| crystal | space group | functional | result |
|---|---|---|---|
| Zn₂₄Se₆S₁₇ | #6 | r2SCAN | mass density 4.51 g/cm3; signed distance to the hull of all other phases (positive above) 35 meV atom⁻¹; cohesive energy Ec 3.04 eV atom⁻¹ |
| SrMnSiO₅ | #15 | r2SCAN | mass density 4.53 g/cm3; signed distance to the hull of all other phases (positive above) 36 meV atom⁻¹; cohesive energy Ec 5.75 eV atom⁻¹ |
| Cu₂SiSe₂S | #36 | r2SCAN+rVV10 | mass density 4.97 g/cm3; signed distance to the hull of all other phases (positive above) 30 meV atom⁻¹; cohesive energy Ec 3.99 eV atom⁻¹ |
| Li₈Ga₂As₂S₃ | #164 | r2SCAN | mass density 2.88 g/cm3; signed distance to the hull of all other phases (positive above) 18 meV atom⁻¹; cohesive energy Ec 3.32 eV atom⁻¹ |
| Mg₃Pt₅Ge | #129 | r2SCAN | mass density 13.07 g/cm3; cohesive energy Ec 4.89 eV atom⁻¹; DOS at the Fermi level 0.227 per eV per atom |
| NaCaPbBiMn6O16 | Pm | r2SCAN+U+rVV10 | mass density 5.69 g/cm3; signed distance to the hull of all other phases (positive above) 18 meV atom⁻¹ |
| PbSbTeSeI | #62 | r2SCAN+rVV10 | mass density 6.50 g/cm3; signed distance to the hull of all other phases (positive above) 32 meV atom⁻¹; cohesive energy Ec 2.93 eV atom⁻¹ |
| Pd₄SiSb₇ | #146 | r2SCAN | mass density 8.08 g/cm3; cohesive energy Ec 3.52 eV atom⁻¹; DOS at the Fermi level 0.355 per eV per atom |